ScSb3SeTe5 (Pm); rVV10; E_f: -0.4 eV/atom
GaH2Na (Cmcm); PET-OMAD-S (machine-learned potential); E_f: -0.2 eV/atom
Ca2La2Zn (Cmcm); r2SCAN+SOC; E_f: -0.1 eV/atom
AgInPbS3 (Cm); PET-OMat-S (machine-learned potential); E_f: -0.4 eV/atom
Mg2Pb2SeTe3 (P-4m2); PET-OMat-S (machine-learned potential); E_f: -0.6 eV/atom
GeRu6SiZn4 (C2/m); hybrid DFT (HSE06); E_f: -0.2 eV/atom
GeSi3Ti3W (Pm); PET-OMat-S (machine-learned potential); E_f: -0.4 eV/atom
SnZr2S3Se3 (P3m1); r2SCAN+D3(BJ); E_f: -1.3 eV/atom